Computed values

orthorhombic Rb₂Au₂HfS₄ [#21]; HSE06 (remark: without LO-TO splitting); highest-frequency Γ mode without LO–TO splitting: 364 1/cm